r²SCAN gives Sr<sub>3</sub>Pt<sub>3</sub>Ga<sub>8</sub> [#71] a Drude plasma energy ħΩ_p of 3.50 eV, a r.m.s. Fermi speed of 6.50 ×10⁵ m/s, a ρ<sub>0</sub> × λ of 27.3 ×10⁻¹⁶ Ω m², a lowest plasma frequency ω<sub>p</sub> of 3.22 eV, an ω<sub>p</sub>,max of 3.92 eV and a product of resistivity and electron mean free path along the most favourable axis of 20.0 ×10⁻¹⁶ Ω m².

r²SCAN predicts that Zr<sub>2</sub>Ru<sub>3</sub>Si<sub>4</sub> [#15] has a Drude plasma energy ħΩ_p of 1.22 eV, a r.m.s. Fermi speed of 1.68 ×10⁵ m/s, a ρ<sub>0</sub> × λ of 58.2 ×10⁻¹⁶ Ω m², a lowest plasma frequency ω<sub>p</sub> of 1.02 eV, an ω<sub>p</sub>,max of 1.53 eV and a product of resistivity and electron mean free path along the most favourable axis of 39.9 ×10⁻¹⁶ Ω m².

r²SCAN gives HfNiRhZn [#216] a Drude plasma energy ħΩ_p of 5.29 eV, a r.m.s. Fermi speed of 5.01 ×10⁵ m/s and a ρ<sub>0</sub> × λ of 9.31 ×10⁻¹⁶ Ω m².

r²SCAN gives GdAuZn<sub>2</sub> [#63] a Drude plasma energy ħΩ_p of 4.27 eV, a r.m.s. Fermi speed of 4.58 ×10⁵ m/s, a ρ<sub>0</sub> × λ of 13.7 ×10⁻¹⁶ Ω m², a lowest plasma frequency ω<sub>p</sub> of 4.04 eV, an ω<sub>p</sub>,max of 4.40 eV and a product of resistivity and electron mean free path along the most favourable axis of 13.1 ×10⁻¹⁶ Ω m².

r²SCAN gives LaRhPN [#129] a Drude plasma energy ħΩ_p of 2.69 eV, a r.m.s. Fermi speed of 3.14 ×10⁵ m/s, a ρ<sub>0</sub> × λ of 23.3 ×10⁻¹⁶ Ω m², a lowest plasma frequency ω<sub>p</sub> of 2.38 eV, an ω<sub>p</sub>,max of 3.23 eV and a product of resistivity and electron mean free path along the most favourable axis of 15.8 ×10⁻¹⁶ Ω m².

r²SCAN gives RuIrGaAl [Pmmm] a Drude plasma energy ħΩ_p of 6.39 eV, a r.m.s. Fermi speed of 8.86 ×10⁵ m/s, a ρ<sub>0</sub> × λ of 11.2 ×10⁻¹⁶ Ω m², a lowest plasma frequency ω<sub>p</sub> of 6.38 eV, an ω<sub>p</sub>,max of 6.43 eV and a product of resistivity and electron mean free path along the most favourable axis of 10.7 ×10⁻¹⁶ Ω m².

r²SCAN gives Y2Pd4SnGe3 [P-4m2] a Drude plasma energy ħΩ_p of 5.05 eV, a r.m.s. Fermi speed of 5.99 ×10⁵ m/s, a ρ<sub>0</sub> × λ of 12.2 ×10⁻¹⁶ Ω m², a lowest plasma frequency ω<sub>p</sub> of 4.63 eV, an ω<sub>p</sub>,max of 5.24 eV and a product of resistivity and electron mean free path along the most favourable axis of 11.0 ×10⁻¹⁶ Ω m².

r²SCAN predicts that Cu<sub>2</sub>NiAl [#59] has a Drude plasma energy ħΩ_p of 6.69 eV, a r.m.s. Fermi speed of 7.46 ×10⁵ m/s, a ρ<sub>0</sub> × λ of 8.41 ×10⁻¹⁶ Ω m², a lowest plasma frequency ω<sub>p</sub> of 5.99 eV, an ω<sub>p</sub>,max of 7.51 eV and a product of resistivity and electron mean free path along the most favourable axis of 6.77 ×10⁻¹⁶ Ω m².

r2SCAN+rVV10 predicts that La<sub>6</sub>In<sub>2</sub>ON [#225] has a Drude plasma energy ħΩ_p of 3.12 eV, a r.m.s. Fermi speed of 4.76 ×10⁵ m/s and a ρ<sub>0</sub> × λ of 25.1 ×10⁻¹⁶ Ω m².

r²SCAN predicts that Rh<sub>2</sub>SnTe [#14] has a Drude plasma energy ħΩ_p of 2.84 eV, a r.m.s. Fermi speed of 3.70 ×10⁵ m/s, a ρ<sub>0</sub> × λ of 25.8 ×10⁻¹⁶ Ω m², a lowest plasma frequency ω<sub>p</sub> of 2.31 eV, an ω<sub>p</sub>,max of 3.37 eV and a product of resistivity and electron mean free path along the most favourable axis of 19.8 ×10⁻¹⁶ Ω m².

r²SCAN gives Mn2Co3Ga [Cmmm] a Drude plasma energy ħΩ_p of 2.35 eV, a r.m.s. Fermi speed of 2.52 ×10⁵ m/s, a ρ<sub>0</sub> × λ of 25.0 ×10⁻¹⁶ Ω m², a lowest plasma frequency ω<sub>p</sub> of 0.50 eV, an ω<sub>p</sub>,max of 2.92 eV and a product of resistivity and electron mean free path along the most favourable axis of 17.0 ×10⁻¹⁶ Ω m².

r²SCAN predicts that LaNiPt<sub>2</sub>Al<sub>4</sub> [#166] has a Drude plasma energy ħΩ_p of 4.58 eV, a r.m.s. Fermi speed of 4.99 ×10⁵ m/s, a ρ<sub>0</sub> × λ of 13.1 ×10⁻¹⁶ Ω m², a lowest plasma frequency ω<sub>p</sub> of 3.18 eV, an ω<sub>p</sub>,max of 5.14 eV and a product of resistivity and electron mean free path along the most favourable axis of 10.9 ×10⁻¹⁶ Ω m².

r²SCAN predicts that Ni<sub>3</sub>RhPt<sub>2</sub> [#123] has a Drude plasma energy ħΩ_p of 6.58 eV, a r.m.s. Fermi speed of 4.85 ×10⁵ m/s, a ρ<sub>0</sub> × λ of 6.40 ×10⁻¹⁶ Ω m², a lowest plasma frequency ω<sub>p</sub> of 5.60 eV, an ω<sub>p</sub>,max of 7.02 eV and a product of resistivity and electron mean free path along the most favourable axis of 5.46 ×10⁻¹⁶ Ω m².

r²SCAN predicts that MgPd<sub>3</sub>As<sub>2</sub> [#12] has a Drude plasma energy ħΩ_p of 2.62 eV, a r.m.s. Fermi speed of 3.76 ×10⁵ m/s, a ρ<sub>0</sub> × λ of 29.0 ×10⁻¹⁶ Ω m², a lowest plasma frequency ω<sub>p</sub> of 2.06 eV, an ω<sub>p</sub>,max of 3.24 eV and a product of resistivity and electron mean free path along the most favourable axis of 20.6 ×10⁻¹⁶ Ω m².

r²SCAN gives La<sub>4</sub>Pd<sub>12</sub>Ge [#229] a Drude plasma energy ħΩ_p of 3.38 eV, a r.m.s. Fermi speed of 5.57 ×10⁵ m/s and a ρ<sub>0</sub> × λ of 26.0 ×10⁻¹⁶ Ω m².

r²SCAN predicts that AgZn<sub>2</sub>GaAl [#11] has a Drude plasma energy ħΩ_p of 6.27 eV, a r.m.s. Fermi speed of 9.95 ×10⁵ m/s, a ρ<sub>0</sub> × λ of 13.1 ×10⁻¹⁶ Ω m², a lowest plasma frequency ω<sub>p</sub> of 5.76 eV, an ω<sub>p</sub>,max of 6.72 eV and a product of resistivity and electron mean free path along the most favourable axis of 11.7 ×10⁻¹⁶ Ω m².

r²SCAN predicts that Nb2WB2 [P4/mbm] has a Drude plasma energy ħΩ_p of 3.49 eV, a r.m.s. Fermi speed of 4.83 ×10⁵ m/s, a ρ<sub>0</sub> × λ of 20.8 ×10⁻¹⁶ Ω m², a lowest plasma frequency ω<sub>p</sub> of 3.20 eV, an ω<sub>p</sub>,max of 4.01 eV and a product of resistivity and electron mean free path along the most favourable axis of 15.1 ×10⁻¹⁶ Ω m².

r²SCAN predicts that Hf<sub>2</sub>SeS<sub>2</sub> [#71] has a Drude plasma energy ħΩ_p of 4.82 eV, a r.m.s. Fermi speed of 6.84 ×10⁵ m/s, a ρ<sub>0</sub> × λ of 15.1 ×10⁻¹⁶ Ω m², a lowest plasma frequency ω<sub>p</sub> of 2.77 eV, an ω<sub>p</sub>,max of 6.44 eV and a product of resistivity and electron mean free path along the most favourable axis of 9.24 ×10⁻¹⁶ Ω m².

r²SCAN gives Nd<sub>2</sub>MgCu<sub>2</sub> [#127] a Drude plasma energy ħΩ_p of 3.22 eV, a r.m.s. Fermi speed of 3.18 ×10⁵ m/s, a ρ<sub>0</sub> × λ of 16.4 ×10⁻¹⁶ Ω m², a lowest plasma frequency ω<sub>p</sub> of 3.16 eV, an ω<sub>p</sub>,max of 3.34 eV and a product of resistivity and electron mean free path along the most favourable axis of 16.3 ×10⁻¹⁶ Ω m².

r²SCAN predicts that WFe2Pt [I-4m2] has a Drude plasma energy ħΩ_p of 3.89 eV, a r.m.s. Fermi speed of 3.65 ×10⁵ m/s, a ρ<sub>0</sub> × λ of 13.2 ×10⁻¹⁶ Ω m², a lowest plasma frequency ω<sub>p</sub> of 3.20 eV, an ω<sub>p</sub>,max of 4.19 eV and a product of resistivity and electron mean free path along the most favourable axis of 11.8 ×10⁻¹⁶ Ω m².

r²SCAN gives Ac<sub>3</sub>Ga<sub>6</sub>O<sub>14</sub> [#150] a Drude plasma energy ħΩ_p of 0.65 eV, a r.m.s. Fermi speed of 0.64 ×10⁵ m/s, a ρ<sub>0</sub> × λ of 81.3 ×10⁻¹⁶ Ω m², a lowest plasma frequency ω<sub>p</sub> of 0.58 eV, an ω<sub>p</sub>,max of 0.77 eV and a product of resistivity and electron mean free path along the most favourable axis of 61.9 ×10⁻¹⁶ Ω m².

r²SCAN gives LiY<sub>3</sub>S<sub>4</sub> [#221] a Drude plasma energy ħΩ_p of 4.97 eV, a r.m.s. Fermi speed of 9.63 ×10⁵ m/s and a ρ<sub>0</sub> × λ of 19.1 ×10⁻¹⁶ Ω m².

r²SCAN gives Zr<sub>2</sub>Cu<sub>2</sub>P<sub>3</sub> [#12] a Drude plasma energy ħΩ_p of 2.39 eV, a r.m.s. Fermi speed of 3.30 ×10⁵ m/s, a ρ<sub>0</sub> × λ of 31.4 ×10⁻¹⁶ Ω m², a lowest plasma frequency ω<sub>p</sub> of 2.18 eV, an ω<sub>p</sub>,max of 2.50 eV and a product of resistivity and electron mean free path along the most favourable axis of 26.4 ×10⁻¹⁶ Ω m².

r²SCAN gives Sr<sub>2</sub>AgGeSi<sub>2</sub> [#69] a Drude plasma energy ħΩ_p of 1.61 eV, a r.m.s. Fermi speed of 4.46 ×10⁵ m/s, a ρ<sub>0</sub> × λ of 86.1 ×10⁻¹⁶ Ω m², a lowest plasma frequency ω<sub>p</sub> of 1.27 eV, an ω<sub>p</sub>,max of 2.02 eV and a product of resistivity and electron mean free path along the most favourable axis of 57.9 ×10⁻¹⁶ Ω m².